Computed values

Formula  Symmetry  Case  Method  Remark  Result
ZnInGaO4  R3m  B on In's site  r2SCAN with HSE06 band edges  the carriers may be the host's own; a charge may not be stable; the host's gap may be too narrow; the carriers probably lie mostly on the host's atoms  ε(+2/0) − Ev 0.64 eV; Ec − ε(+2/0) 2.38 eV
hexagonal La2O3  -  ruthenium interstitial defect (Ru_i)  r2SCAN with HSE06 band edges  a lower state may be missing; less sure for a partly filled d or f shell; r2SCAN misplaces the host's 4f levels; the host's gap may be too narrow  ε(+3/+2) − Ev 1.69 eV; Ec − ε(+3/+2) 3.60 eV; ε(+2/+1) − Ev 3.39 eV; Ec − ε(+2/+1) 1.90 eV; ε(+1/0) − Ev 3.83 eV; donor ionization energy (+1/0) 1.45 eV
Au adatom on freestanding monolayer 2H-MoS2 under 2% biaxial tensile strain  -  -  dielectric-dependent range-separated hybrid r2SCAN  such values missed their lab check  ε(+1/0) − Ev 0.80 eV; donor ionization energy (+1/0) 1.44 eV; Fermi-level position of the +1/0 charge-state transition, with the vacuum level as zero -5.71 eV; acceptor ionization energy (0/-1) 2.26 eV; Ec − ε(0/-1) -0.02 eV; Fermi-level position of the 0/-1 charge-state transition, with the vacuum level as zero -4.25 eV
Se substituting for Sn in free-standing monolayer 1T-SnSe2  -  -  HSE06 hybrid DFT  the defect holds the carrier little better than the perfect sheet does; one charge is never the lowest in HSE06 (negative U); such values missed their lab check  ε(+1/0) − Ev -0.18 eV; donor ionization energy (+1/0) 1.70 eV; Fermi-level position of the +1/0 charge-state transition, with the vacuum level as zero -6.76 eV
B4C  Cm  interstitial Ta  r2SCAN with HSE06 band edges  a lower state may be missing; spin-orbit coupling matters here, and is left out; less sure for a partly filled d or f shell; an unsure finite-size correction; the host's gap may be too narrow  ε(+3/+1) − Ev 1.02 eV; Ec − ε(+3/+1) 2.78 eV
P-for-S substitution in a suspended 2H Janus WSSe monolayer  -  -  r2SCAN+rVV10  the carrier is lower when delocalised; such values missed their lab check  ε(+1/0) − Ev -0.34 eV; donor ionization energy (+1/0) 2.19 eV; Fermi-level position of the +1/0 charge-state transition, with the vacuum level as zero -6.01 eV
quartz (SiO2)  P3_221, No. 154  bismuth-on-silicon substitution (Bi_Si)  HSE06 hybrid DFT  spin-orbit coupling matters here, and is left out; the host's gap may be too narrow; this method missed its lab check  ε(+1/0) − Ev 2.23 eV; donor ionization energy (+1/0) 5.59 eV; acceptor ionization energy (0/-1) 3.21 eV; Ec − ε(0/-1) 4.62 eV
Mg atom inserted into amorphous GeO2  -  mean over cells' lowest sites  r2SCAN meta-GGA  not checked against measurements; a learned potential made the glass; a charge between them is left out, as it didn't stay on the guest  ε(+2/0) − Ev 2.28 eV
wurtzite AlN  P63mc  C on N's site, in its lowest form at each charge  r2SCAN meta-GGA  not checked against measurements  acceptor ionization energy (0/-1) 1.22 eV; pressure coefficient of ε(0/-1) − EV 3 meV/GPa; d[EC − ε(0/-1)]/dP 39 meV/GPa
Cu atom inserted into amorphous Si4O5N2  -  mean over cells' lowest sites  PBEsol on r2SCAN geometries  not checked against measurements; a learned potential made the glass; a charge between them is left out, as it didn't stay on the guest  ε(+1/-1) − Ev 2.28 eV
rutile SnO2  P42/mnm  Li on Sn's site  G₀W₀@r2SCAN + r2SCAN relaxation energies  an unsure finite-size correction; the host's gap may be too narrow; the carriers probably lie mostly on the host's atoms; not converged with the cell's size; not checked against measurements  ε(-2/-3) − Ev 1.84 eV
monoclinic HfO2  P2_1/c, No. 14  silver-on-hafnium substitution (Ag_Hf)  G₀W₀@r2SCAN + r2SCAN relaxation energies  less sure for a partly filled d or f shell; the host's gap may be too narrow; not converged with the cell's size; not checked against measurements  ε(+1/0) − Ev 0.83 eV; ε(-1/-2) − Ev 2.13 eV; ε(-2/-3) − Ev 3.04 eV
wurtzite GaN  P6_3mc, No. 186  germanium-on-nitrogen substitution (Ge_N), in its lowest form at each charge  DD-r2SCAN  not checked against measurements  ε(+1/0) − Ev 1.59 eV; pressure coefficient of ε(+1/0) − EV 2 meV/GPa; d[EC − ε(+1/0)]/dP 35 meV/GPa
Ge on Ga's site in free-standing monolayer GaTe  -  -  r2SCAN+rVV10 with spin–orbit coupling  such values missed their lab check  ε(+1/0) − Ev 0.97 eV; donor ionization energy (+1/0) 0.74 eV; Fermi-level position of the +1/0 charge-state transition, with the vacuum level as zero -4.44 eV; acceptor ionization energy (0/-1) 1.49 eV; Ec − ε(0/-1) 0.22 eV; Fermi-level position of the 0/-1 charge-state transition, with the vacuum level as zero -3.91 eV
rhombohedral Bi2Te3  -  arsenic interstitial defect (As_i)  r2SCAN+rVV10 with HSE06 band edges  a lower state may be missing; spin-orbit coupling matters here, and is left out; this method missed its lab check  ε(+3/-1) − Ev 0.54 eV; Ec − ε(+3/-1) 0.30 eV
BN  F-43m  vanadium (V, which isn't a vacancy) on B's site, in its lowest form at each charge  HSE06 hybrid DFT  not checked against measurements  acceptor ionization energy (0/-1) 5.51 eV; pressure coefficient of ε(0/-1) − EV 8 meV/GPa; d[EC − ε(0/-1)]/dP -5 meV/GPa
monoclinic ordered Ga0.125Al0.875N  Cm, No. 8  magnesium-on-gallium substitution (Mg_Ga), an ordered alloy  DD-RSH-CAM  this method missed its lab check  acceptor ionization energy (0/-1) 1.26 eV; Ec − ε(0/-1) 4.73 eV
inverse spinel Zn2SnO4  P4_122, No. 91  hydrogen-on-oxygen substitution (H_O), on the 8d site with 3 Zn + 1 Sn neighbours at a mean 2.04 Å  HSE06 + a hydrogenic model with r2SCAN's band mass  the host's gap may be too narrow; this method missed its lab check  ε(+1/0) − Ev 3.30 eV; donor ionization energy (+1/0) 0.03 eV
N substituting for S in free-standing monolayer 1T-ZrS2  -  -  dielectric-dependent range-separated hybrid r2SCAN  a shallow level, mostly set by the cell's size; depends on the cell's size; one charge is never the lowest in HSE06 (negative U); such values missed their lab check  acceptor ionization energy (0/-1) 0.61 eV; Ec − ε(0/-1) 2.25 eV; Fermi-level position of the 0/-1 charge-state transition, with the vacuum level as zero -6.90 eV
tetragonal ZrO2  P4_2/nmc, No. 137  silicon-on-oxygen substitution (Si_O)  G₀W₀@r2SCAN + r2SCAN relaxation energies  the host's gap may be too narrow; the carriers probably lie mostly on the host's atoms; not converged with the cell's size; not checked against measurements  ε(-3/-4) − Ev 5.33 eV
alpha-Si3N4  P31c, No. 159  chromium-on-silicon substitution (Cr_Si), on the 6c site with 4 N neighbours at a mean 1.74 Å  r2SCAN with HSE06 band edges  less sure for a partly filled d or f shell; the host's gap may be too narrow; this method missed its lab check  ε(+1/0) − Ev 0.90 eV; donor ionization energy (+1/0) 5.24 eV; acceptor ionization energy (0/-1) 3.38 eV; Ec − ε(0/-1) 2.75 eV
N on O's site in amorphous Ga-Zn oxide (Ga:Zn = 1:2)  -  at an O site originally bonded to Zn at 1.90 Å, Zn at 1.92 Å, Zn at 1.95 Å, Zn at 2.04 Å  HSE06 hybrid DFT  a learned potential made the glass; not checked against measurements, and a related check on crystals missed; one site in one model  ε(+1/-1) − Ev 1.55 eV
2H-MoTe2  P63/mmc  Ge on Te's site  HSE06 hybrid DFT  a lower state may be missing  acceptor ionization energy (0/-1) 0.92 eV; Ec − ε(0/-1) 0.29 eV
single Sn vacancy in a freestanding SnO monolayer  -  -  rev-vdW-DF2  such values missed their lab check  ε(-1/-2) − Ev 1.55 eV; Ec − ε(-1/-2) 1.49 eV; Fermi-level position of the -1/-2 charge-state transition, with the vacuum level as zero -4.03 eV